Relaxed structures from a DFT study of interstitial H near the interface of Al2O3 on In0.5Ga0.5As(110)

They can include metastable forms and reference structures, such as a clean host or a free molecule. Learned potentials proposed many of the starting structures, and made any amorphous part.

A periodic cell (Al60As54Ga30H5In24O90, charge -1), relaxed in HSE06:
263
Lattice="11.849 0 0 0 12.4576 0 0.4713 -0.3127 30.4117" pbc="T T T"
As 1.64 4.135 0.119
As 1.619 8.248 0.173
As 7.356 8.279 0.17
As 1.601 12.448 0.314
As 7.809 4.161 0.438
Ga 3.087 6.202 0.478
Ga 9.058 1.93 0.667
Ga 8.891 6.477 0.679
Ga 8.937 10.043 0.729
Ga 2.711 10.315 0.842
As 7.735 12.296 0.806
Ga 2.732 2.099 0.881
H 8.557 12.305 2.082
In 0.191 4.124 2.323
In 0.25 8.232 2.42
In 6.028 8.222 2.447
In 6.079 4.157 2.484
In 0.144 12.365 2.509
As 10.464 2.035 2.648
As 4.452 2.092 2.612
As 4.426 6.167 2.566
As 10.419 6.204 2.575
As 4.397 10.277 2.618
As 10.428 10.246 2.651
In 5.864 12.395 2.708
As 1.699 4.062 4.492
As 7.61 4.065 4.601
Ga 3.076 6.127 4.649
Ga 8.927 6.173 4.621
As 1.742 8.223 4.562
As 7.574 8.253 4.571
As 1.682 12.376 4.648
Ga 3.043 2.006 4.682
Ga 9.018 2.014 4.722
Ga 3.044 10.306 4.704
Ga 9.001 10.29 4.711
As 7.611 12.388 4.689
In 11.866 -0.064 6.701
As 10.458 2.141 6.73
In 6.026 4.067 6.708
In 0.288 4.403 6.665
H 1.318 6.125 6.715
As 4.418 6.124 6.72
As 10.177 6.149 6.716
In 0.225 7.96 6.669
In 6.012 8.197 6.691
As 10.439 10.192 6.71
As 4.412 1.994 6.757
As 4.431 10.292 6.753
In 6.019 12.379 6.776
Ga 2.987 6.118 8.743
Ga 9.008 10.283 8.723
Ga 3.03 1.953 8.837
Ga 9.024 1.981 8.751
As 7.59 4.018 8.815
Ga 8.898 6.125 8.808
As 1.69 8.237 8.812
As 7.59 8.228 8.791
Ga 3.041 10.3 8.816
As 1.654 12.354 8.777
As 7.639 12.365 8.826
As 1.679 4.007 8.85
As 4.425 6.106 10.792
As 10.31 10.28 10.838
In 6.032 -0.096 10.904
As 4.404 1.939 10.912
As 10.315 1.949 10.9
In 5.983 4.015 10.877
In 11.919 4.013 10.908
As 10.329 6.107 10.865
In 5.997 8.184 10.863
In 11.917 8.21 10.85
As 4.445 10.283 10.862
In 11.939 12.343 10.878
Ga 3.089 6.105 12.844
Ga 8.87 10.296 12.849
Ga 8.919 6.072 12.91
As 1.718 8.182 12.89
Ga 3.122 10.253 12.942
Ga 3.071 1.934 13.008
Ga 8.938 1.938 12.975
As 1.727 4.03 12.959
As 7.543 4.01 12.989
As 7.571 8.162 12.96
As 1.718 12.301 12.957
As 7.518 -0.097 13.051
In 11.809 8.174 14.813
As 10.249 10.231 14.845
As 10.328 6.04 14.947
In 11.858 12.265 14.923
As 10.45 1.966 14.97
In 12.012 4.033 15.04
As 4.34 6.097 14.973
As 4.492 10.261 15.044
As 4.426 1.929 15.15
In 5.961 4.025 15.101
In 5.995 8.129 15.066
In 6.173 -0.091 15.359
Ga 2.547 6.339 16.665
Ga 2.762 9.939 16.766
Ga 8.949 10.253 16.932
Ga 2.81 1.951 17.026
As 7.869 3.831 16.965
Ga 8.983 6.017 17.015
As 1.668 12.22 16.977
As 1.07 8.202 17.088
As 7.576 8.065 17.195
Ga 9.517 1.805 17.252
As 1.46 4.152 17.332
As 7.814 -0.042 17.447
H 3.492 9.492 18.221
H 7.114 3.892 18.276
O 3.55 6.665 18.26
O 10.364 9.995 18.3
O 10.716 2.8 18.453
O 9.945 5.541 18.844
O 3.408 1.477 18.916
O 10.488 0.466 19.058
O 4.979 4.122 19.127
Al 11.283 4.402 19.052
Al 11.026 11.345 19.215
Al 2.121 0.156 19.319
Al 3.817 5.38 19.403
Al 3.865 8.01 19.377
Al 7.07 8.487 19.641
O 5.267 9.108 19.6
Al 9.766 9.134 19.747
O 8.084 9.911 19.7
O 0.823 11.196 19.784
O 8.793 7.694 19.884
Al 11.157 1.819 19.952
Al 4.017 2.749 19.984
O 6.302 11.62 20.097
O 2.801 4.16 20.227
O 3.255 11.285 20.223
O 1.112 1.39 20.27
Al 9.007 6.058 20.255
O 2.304 8.392 20.318
O 5.939 2.358 20.434
Al 6.237 4.079 20.382
O 0.723 5.749 20.433
O 4.561 6.65 20.416
Al 4.915 10.648 20.395
O 7.353 5.43 20.524
Al 1.937 10.119 20.546
O 10.948 3.623 20.719
O 11.306 8.57 20.689
Al 6.334 0.734 20.779
O 10.099 10.764 20.778
Al 8.124 11.245 20.769
Al 0.819 7.433 20.895
O 8.064 0.577 21.124
O 6.745 7.992 21.418
Al 1.673 4.668 21.486
Al 5.904 6.407 21.564
O 10.685 1.23 21.696
O 3.549 2.193 21.668
Al 1.859 1.833 21.794
O 5.408 4.595 21.872
O 9.85 5.961 21.868
Al 11.218 9.979 21.98
O 5.243 0.452 22.081
Al 9.034 1.453 22.242
Al 10.246 4.233 22.234
O 1.23 9.99 22.163
O 5.005 10.226 22.151
O 7.777 10.535 22.406
O 1.148 3.25 22.514
O 8.772 3.184 22.613
Al 6.491 9.291 22.572
O 2.629 5.485 22.721
O 0.592 7.127 22.718
O 1.43 0.546 22.961
Al 4.823 2.015 22.988
Al 10.654 7.189 22.997
Al 11.485 0.458 23.063
O 5.177 6.659 23.143
O 10.447 8.918 23.19
Al 4.326 5.084 23.324
O 11.069 11.276 23.3
Al 4.775 11.655 23.264
O 8.965 0.479 23.719
O 11.153 4.42 23.724
Al 1.982 9.708 23.734
O 6.465 2.017 23.876
Al 1.976 6.667 23.917
O 2.905 8.229 23.852
O 4.294 3.465 24.031
Al 7.976 11.434 23.959
Al 7.621 3.344 24.109
O 3.21 10.955 24.147
O 4.103 0.783 24.159
O 6.162 8.763 24.198
O 6.279 11.745 24.198
Al 0.488 3.035 24.302
O 11.201 1.599 24.369
Al 4.541 7.691 24.407
Al 2.361 0.598 24.489
O 6.944 4.792 24.648
O 10.145 6.743 24.618
Al 10.735 10.077 24.599
O 2.082 2.278 24.946
O 3.617 6.065 24.904
O 0.712 9.727 24.921
O 8.884 10.322 24.956
Al 9.529 1.326 25.23
Al 6.034 0.733 25.264
O 8.839 2.96 25.349
Al 11.258 5.372 25.264
O 0.924 6.437 25.392
Al 3.708 2.834 25.565
O 12.118 3.879 25.861
Al 6.569 8.532 25.913
O 2.063 -0.15 26.049
O 7.74 0.52 25.954
Al 3.33 11.079 25.993
O 7.544 7.039 26.073
Al 9.294 7.062 26.15
O 4.836 8.204 26.128
O 5.027 1.844 26.327
Al 6.867 5.341 26.282
O 4.944 11.493 26.303
O 10.786 10.349 26.37
Al 3.794 5.65 26.637
O 3.006 4.026 26.73
O 10.214 5.677 26.753
O 2.533 9.752 26.829
Al 0.664 9.984 26.775
Al 9.002 10.132 26.781
O 10.105 1.46 26.877
O 7.156 9.85 26.919
O 5.386 5.469 27.059
Al 1.195 6.858 27.142
Al 9.002 3.086 27.155
Al 1.339 3.706 27.272
O 9.466 8.402 27.272
O 2.913 7.003 27.422
O 7.744 4.338 27.477
Al 3.75 8.604 27.515
O 12.16 8.313 27.577
Al 7.939 0.377 27.719
Al 5.774 10.767 27.681
Al 1.77 0.351 27.841
O 0.955 2.005 27.817
O 0.755 5.314 27.945
O 0.507 11.489 27.955
O 9.091 11.504 27.964
Al 4.974 1.241 28.073
O 3.413 0.572 28.241
Al 11.098 1.889 28.248
O 6.301 -0.088 28.28
O 8.059 2.023 28.265
O 10.42 3.542 28.31
Al 10.87 5.245 28.346
O 4.763 9.613 28.469
Al 10.674 8.283 28.617
Al 10.733 11.512 28.788
Al 6.968 3.348 28.851
O 5.447 2.603 29.001
O 10.517 6.638 29.339
O 10.704 0.736 29.495
O 10.584 9.842 29.479
H 4.609 5.899 29.715

A periodic cell (Al120As108Ga60H9In48O180, charge +1), relaxed in HSE06:
525
Lattice="11.849 12.4576 0 -11.849 12.4576 0 0.4713 -0.3127 30.4117" pbc="T T T"
As 1.649 4.147 0.13
As 1.671 16.589 0.143
As 1.648 8.228 0.182
As -4.485 8.26 0.18
As 7.365 8.256 0.178
As 1.651 20.683 0.181
As -10.222 12.422 0.301
As 1.654 12.44 0.303
As -4.013 16.598 0.413
As 7.819 16.592 0.426
Ga 3.116 6.192 0.478
Ga 3.12 18.645 0.485
Ga -2.755 14.362 0.631
Ga 9.079 14.359 0.633
Ga -2.934 18.913 0.648
Ga -2.947 6.45 0.651
Ga -2.887 10.013 0.717
Ga 8.95 10.02 0.716
Ga -9.097 10.292 0.806
Ga 2.752 10.297 0.813
As -4.068 12.271 0.819
As 7.761 12.274 0.83
Ga -9.085 14.551 0.774
Ga 2.784 14.557 0.863
H -3.239 12.288 2.09
H 8.586 12.289 2.103
In 0.227 4.134 2.336
In 0.253 16.591 2.35
In 0.3 8.209 2.427
In 0.302 20.686 2.426
As -1.398 6.202 2.549
In -5.766 8.207 2.47
In 6.083 8.217 2.468
In -11.68 12.354 2.48
In 0.196 12.358 2.484
As -7.344 14.567 2.487
In -5.705 16.635 2.47
In 6.133 16.621 2.495
As -1.373 18.666 2.536
As -1.345 2.032 2.616
As 4.463 6.169 2.575
As -1.363 10.235 2.623
As -7.418 10.255 2.6
As 4.428 10.258 2.605
As -1.327 14.49 2.61
As 4.483 14.573 2.624
As 4.461 18.624 2.581
As -1.386 22.694 2.633
In -5.973 12.384 2.664
In 5.861 12.395 2.691
Ga -8.793 14.509 4.492
As 1.708 4.122 4.554
Ga -2.791 6.179 4.629
Ga 3.147 6.156 4.645
As -4.195 8.237 4.587
As 1.755 8.217 4.614
As 7.652 8.242 4.586
Ga -2.81 10.294 4.635
As -10.108 12.395 4.603
As -4.198 12.385 4.627
As 1.744 12.396 4.617
Ga -2.803 14.472 4.63
Ga 9.011 14.474 4.628
As -4.123 16.58 4.566
As 1.711 16.574 4.574
As 7.677 16.563 4.614
Ga -2.763 18.663 4.607
As 1.756 20.676 4.614
Ga -8.759 10.301 4.676
Ga 3.089 10.305 4.686
Ga 9.015 10.315 4.653
As 7.617 12.398 4.664
Ga 3.085 14.508 4.69
Ga 3.146 18.607 4.655
As -7.141 14.488 6.345
In 0.12 4.069 6.644
In 0.129 -0.027 6.67
As -1.485 2.015 6.713
As -1.449 6.164 6.715
As 4.472 6.165 6.729
In -5.772 8.224 6.688
In 0.134 8.243 6.667
In 6.075 8.244 6.688
As -7.375 10.311 6.723
As -1.455 10.33 6.703
As 4.485 10.323 6.719
In 0.148 12.403 6.691
As -1.456 14.472 6.709
In 6.081 16.548 6.706
In 0.137 16.555 6.667
In -5.673 16.655 6.664
As -1.456 18.63 6.713
As 4.479 18.615 6.727
In 0.134 20.704 6.667
As -1.448 22.794 6.704
In -5.704 12.31 6.75
In 6.063 12.414 6.772
As 4.463 14.487 6.753
H -8.063 14.562 7.566
As 1.663 4.131 8.796
Ga -2.819 6.161 8.796
Ga 3.104 6.186 8.793
As -4.181 8.242 8.772
As 1.714 8.247 8.757
As 7.668 8.248 8.771
Ga -8.735 10.294 8.789
Ga -2.814 10.32 8.777
Ga 3.096 10.32 8.764
Ga 9.027 10.335 8.77
As -10.168 12.359 8.802
As -4.182 12.41 8.85
As 1.725 12.399 8.781
As 7.655 12.407 8.84
Ga -2.803 14.479 8.798
Ga 3.083 14.486 8.822
Ga 9.02 14.477 8.813
As -4.183 16.547 8.803
As 7.657 16.548 8.802
As 1.704 16.554 8.775
Ga -2.812 18.634 8.802
Ga 3.084 18.622 8.77
As 1.712 20.705 8.759
Ga -9.077 14.478 9.301
As 4.469 6.181 10.832
As -7.359 10.306 10.816
As -1.472 10.333 10.842
As 4.488 10.326 10.796
As 4.466 18.619 10.813
As -1.493 22.767 10.848
As -1.479 2.023 10.897
In 0.096 4.107 10.935
As -1.473 6.19 10.892
In -5.777 8.217 10.851
In 6.071 8.25 10.85
In 0.139 8.261 10.858
In -5.798 12.387 10.92
In 0.141 12.406 10.87
In 6.042 12.425 10.914
In 11.942 12.384 10.919
As -1.465 14.481 10.885
As 4.442 14.484 10.905
In 0.143 16.545 10.887
In 6.055 16.543 10.883
In -5.785 16.581 10.883
As -1.455 18.624 10.885
In 0.138 20.709 10.859
As -7.373 14.483 11.025
Ga 3.11 6.176 12.889
As 1.759 8.261 12.907
Ga -8.692 10.316 12.885
Ga -2.925 10.347 12.852
Ga 3.167 10.324 12.869
Ga 8.908 10.348 12.863
As 1.756 12.371 12.937
Ga 3.117 18.627 12.873
As 1.758 20.712 12.908
As 1.76 4.093 12.969
Ga -2.857 6.169 12.966
As -4.237 8.23 12.961
As 7.611 8.224 12.96
As -10.101 12.367 12.958
As -4.256 12.443 13.019
As 7.582 12.442 13.02
Ga -2.857 14.484 12.956
Ga 3.117 14.458 13.019
Ga 8.976 14.484 12.97
As 1.766 16.549 12.951
As -4.237 16.563 12.993
As 7.604 16.565 12.996
Ga -2.844 18.627 12.955
Ga -8.751 14.456 13.114
In 0.095 8.323 14.935
As -1.576 10.293 14.862
As -7.263 10.393 14.886
As 4.585 10.394 14.88
In 0.006 12.346 14.883
In 11.841 12.341 14.905
In 0.093 20.777 14.936
As -1.583 22.744 14.867
As -1.394 2.051 14.966
As -1.42 6.176 14.998
As 4.383 6.166 14.99
As -1.389 14.509 14.96
In 0.194 16.561 15.037
As -1.416 18.628 14.993
As 4.382 18.623 14.983
In 0.181 4.106 15.053
In -5.845 8.214 15.051
In 6.004 8.217 15.051
In 5.999 16.546 15.101
In -5.841 16.553 15.101
As -7.381 14.464 15.202
As 4.457 14.46 15.155
In -5.609 12.448 15.319
In 6.233 12.457 15.318
Ga 2.608 6.449 16.703
Ga -8.831 10.299 16.742
Ga 3.019 10.298 16.737
Ga 2.609 18.906 16.698
Ga -2.919 10.273 16.935
Ga 8.925 10.274 16.94
As -10.22 12.369 16.925
As 1.627 12.367 16.918
Ga -2.84 6.046 17.014
Ga -9.051 14.497 17.05
Ga 2.805 14.492 17.026
As -3.946 16.323 16.958
As 7.896 16.323 16.96
Ga -2.836 18.505 17.01
As 1.371 8.481 17.139
As 1.371 20.939 17.139
As -4.279 8.086 17.176
As 7.57 8.085 17.176
As 1.479 4.255 17.332
Ga -2.294 14.268 17.265
Ga 9.545 14.273 17.268
As 1.483 16.711 17.323
As -4.03 12.453 17.442
As 7.813 12.455 17.444
H -7.879 10.399 18.006
H 3.97 10.398 18.003
H 7.109 16.449 18.245
H -4.742 16.451 18.238
O 3.579 6.631 18.34
O -1.523 9.977 18.298
O 3.579 19.09 18.336
O -1.524 22.435 18.299
O -1.081 2.799 18.449
O -1.077 15.255 18.444
O -1.893 17.993 18.85
O -1.896 5.535 18.852
O -8.461 13.909 18.911
O 3.391 13.908 18.9
Al -0.546 4.409 19.078
O -1.384 12.918 19.05
O 10.463 12.918 19.056
O -6.873 16.515 19.149
O 4.977 16.516 19.146
Al -0.543 16.866 19.072
Al -0.871 11.328 19.219
Al 10.977 11.328 19.222
Al -9.758 12.59 19.297
Al 2.095 12.592 19.289
Al 3.792 5.281 19.419
Al 3.791 17.738 19.413
Al 3.856 7.845 19.581
Al -4.817 8.44 19.626
Al 7.032 8.439 19.626
O -6.691 9.022 19.587
O 5.158 9.022 19.586
Al 3.856 20.302 19.58
Al -2.118 9.096 19.734
O -3.808 9.867 19.694
O 8.041 9.866 19.695
O 0.79 11.169 19.73
Al -2.118 21.553 19.736
O 0.789 23.626 19.733
O -3.097 7.654 19.876
O -3.096 20.11 19.876
Al -0.698 1.802 19.958
Al -0.695 14.26 19.954
Al -7.835 15.137 20.005
Al 4.014 15.136 19.998
O -5.59 11.561 20.075
O 6.26 11.56 20.075
O 2.773 4.081 20.239
O 2.773 16.538 20.235
O 1.094 1.353 20.276
Al -2.86 6.021 20.257
O 2.29 8.362 20.347
Al -7 10.608 20.339
Al 4.85 10.608 20.339
O -8.656 11.271 20.254
O 3.194 11.272 20.251
O 1.097 13.812 20.27
Al -2.858 18.477 20.255
O 2.29 20.819 20.348
O 0.713 5.705 20.425
O -5.922 14.75 20.427
O 5.928 14.75 20.423
Al -5.618 16.467 20.41
Al 6.23 16.467 20.409
O 0.715 18.163 20.424
O -4.51 5.376 20.541
O 4.519 6.5 20.528
Al 1.881 10.101 20.538
O -4.509 17.833 20.54
O 4.518 18.956 20.525
Al 1.881 22.557 20.54
O -0.92 3.596 20.728
O -0.574 8.529 20.676
O -0.919 16.053 20.723
O -0.573 20.986 20.677
O -1.786 10.725 20.772
O 10.062 10.723 20.774
Al -3.762 11.189 20.775
Al 8.087 11.189 20.776
Al -5.542 13.125 20.771
Al 6.307 13.126 20.769
Al 0.783 7.391 20.906
Al 0.784 19.848 20.907
O -3.813 12.972 21.118
O 8.036 12.972 21.12
O -5.16 7.941 21.397
O 6.69 7.941 21.398
Al 1.652 4.614 21.497
Al 1.655 17.071 21.495
Al 5.93 6.316 21.612
Al 5.928 18.774 21.611
O -1.188 13.648 21.691
O 10.66 13.65 21.696
O -8.313 14.596 21.684
O 3.537 14.596 21.678
Al 1.844 1.783 21.8
Al 1.845 14.24 21.795
O -2.027 5.922 21.871
O -6.415 16.957 21.922
O 5.435 16.957 21.923
O -2.025 18.378 21.869
Al -0.675 9.937 21.981
Al -0.675 22.394 21.982
O -6.881 10.18 22.111
O 4.968 10.18 22.11
O -6.62 12.863 22.084
O 5.228 12.863 22.083
Al -1.641 4.189 22.24
O 1.182 9.953 22.154
Al -2.843 13.857 22.234
Al 9.004 13.858 22.237
Al -1.638 16.645 22.236
O 1.182 22.41 22.156
O -4.104 10.477 22.405
O 7.746 10.476 22.404
O 1.128 3.199 22.523
O 1.129 15.656 22.519
Al -5.405 9.248 22.553
Al 6.444 9.249 22.553
O -3.109 15.589 22.607
O 8.738 15.591 22.611
O 2.613 5.434 22.724
O 0.564 7.078 22.716
O 2.614 17.89 22.724
O 0.565 19.534 22.717
Al -1.224 7.144 23.002
O -10.445 12.958 22.969
O 1.406 12.957 22.963
Al -7.039 14.422 23.001
Al 4.81 14.422 22.998
Al -1.224 19.6 23.002
Al -0.389 12.872 23.058
Al 11.457 12.873 23.063
O 5.186 6.585 23.179
O -1.432 8.872 23.19
Al -7.101 11.599 23.243
Al 4.748 11.6 23.243
O 5.184 19.044 23.177
O -1.43 21.328 23.192
Al 4.309 5.024 23.34
O -0.816 11.234 23.298
O 11.033 11.234 23.299
Al 4.311 17.481 23.34
O -0.725 4.377 23.722
Al 1.954 9.66 23.719
O -2.917 12.886 23.714
O 8.933 12.886 23.716
O -0.723 16.834 23.719
Al 1.954 22.116 23.72
O 2.881 8.178 23.833
O 2.88 20.635 23.834
Al 1.955 6.616 23.918
O -5.409 14.417 23.89
O 6.44 14.417 23.89
Al 1.956 19.072 23.918
Al -3.905 11.381 23.958
Al 7.946 11.381 23.957
O -7.581 15.869 24.049
O 4.267 15.868 24.046
O -8.655 10.893 24.135
O 3.193 10.895 24.134
Al -4.258 15.747 24.11
Al 7.588 15.748 24.113
O -5.725 8.724 24.184
O 6.123 8.725 24.183
O -5.605 11.68 24.196
O 6.246 11.682 24.193
O -7.768 13.186 24.165
O 4.081 13.187 24.164
Al 0.458 2.988 24.3
Al 0.46 15.445 24.297
O -0.677 1.553 24.372
Al 4.515 7.643 24.404
O -0.675 14.009 24.367
Al 4.515 20.101 24.405
Al -9.51 13.02 24.491
Al 2.338 13.017 24.487
O -1.733 6.7 24.62
Al -1.139 10.035 24.601
O -1.732 19.156 24.619
Al -1.139 22.492 24.602
O -4.92 17.2 24.653
O 6.923 17.2 24.659
O 3.584 6.023 24.91
O 0.688 9.683 24.915
O 3.587 18.48 24.911
O 0.689 22.143 24.916
O 2.054 2.235 24.963
O -2.988 10.273 24.958
O 8.861 10.273 24.959
O 2.054 14.69 24.96
Al -2.348 13.731 25.223
Al 9.498 13.732 25.227
Al -0.622 5.33 25.26
Al -5.855 13.123 25.269
Al 5.995 13.122 25.269
O -3.035 15.365 25.348
Al -0.621 17.786 25.258
O 0.897 6.392 25.389
O 8.811 15.366 25.351
O 0.898 18.848 25.39
Al -8.164 15.243 25.58
Al 3.686 15.239 25.577
O 0.234 3.836 25.857
Al -5.305 8.496 25.899
Al 6.544 8.495 25.898
O 0.235 16.292 25.854
Al -8.534 11.022 25.971
Al 3.315 11.027 25.973
O -9.792 12.26 26.047
O 2.046 12.256 26.04
O -4.14 12.918 25.954
O 7.71 12.919 25.955
O -4.333 7.001 26.07
Al -2.585 7.021 26.149
O -7.038 8.168 26.124
O 4.813 8.164 26.124
O -4.332 19.458 26.068
Al -2.583 19.478 26.149
O -6.932 11.463 26.315
O 4.921 11.459 26.307
O -6.842 14.255 26.338
O 5.008 14.255 26.338
Al -5.006 17.757 26.281
Al 6.841 17.757 26.287
O -1.083 10.311 26.377
O -1.083 22.765 26.378
Al 3.774 5.609 26.64
Al 3.773 18.065 26.64
O 2.985 3.985 26.738
O 2.987 16.44 26.735
O -1.662 5.639 26.754
O 2.515 9.708 26.821
Al 0.649 9.943 26.767
Al -2.874 10.09 26.781
Al 8.975 10.089 26.781
O -1.658 18.096 26.754
O 2.514 22.165 26.823
Al 0.649 22.4 26.769
O -4.721 9.808 26.918
O 7.129 9.806 26.918
O -1.77 13.861 26.873
O 10.076 13.863 26.876
O 5.365 5.426 27.067
Al 1.176 6.813 27.134
Al -2.874 15.496 27.149
O 5.364 17.889 27.073
Al 1.176 19.268 27.136
Al 1.315 3.665 27.25
Al 8.972 15.496 27.153
Al 1.317 16.121 27.245
O -2.406 8.36 27.273
O -2.407 20.817 27.275
O 2.892 6.96 27.431
O 2.892 19.416 27.431
Al 3.73 8.562 27.51
O -4.128 16.751 27.477
O 7.717 16.75 27.484
Al 3.73 21.019 27.513
O 0.298 8.271 27.578
O 0.298 20.727 27.579
Al -6.099 10.724 27.685
Al 5.75 10.723 27.683
Al -3.936 12.788 27.716
Al 7.913 12.788 27.717
O 0.937 1.973 27.817
Al -10.093 12.777 27.82
Al 1.756 12.774 27.817
O 0.941 14.429 27.815
O 0.734 5.267 27.942
O 0.738 17.721 27.943
O -2.783 11.458 27.972
O 0.496 11.455 27.956
O 9.066 11.458 27.972
O 0.495 23.915 27.951
Al -6.889 13.659 28.078
Al 4.957 13.655 28.079
Al -0.771 1.849 28.231
O 3.389 13.002 28.244
Al -0.767 14.305 28.227
O -1.455 3.498 28.306
Al -1 5.2 28.337
O -5.57 12.324 28.294
O 6.279 12.322 28.292
O -8.465 13.028 28.266
O -3.812 14.435 28.268
O 8.035 14.434 28.272
O -1.451 15.953 28.303
Al -0.997 17.656 28.336
O -7.116 9.574 28.479
O 4.734 9.572 28.476
Al -1.19 8.244 28.605
Al -1.19 20.703 28.606
Al -1.132 11.472 28.767
Al 10.717 11.473 28.767
Al -4.899 15.764 28.847
Al 6.944 15.76 28.852
O -6.417 15.013 29.028
O 5.427 15.008 29.03
O -1.343 6.596 29.339
O -1.338 19.053 29.337
O -1.268 9.803 29.473
O -1.152 13.16 29.489
O 10.693 13.159 29.491
O -1.271 22.262 29.475
H 4.674 5.879 29.752
H 4.671 18.344 29.753
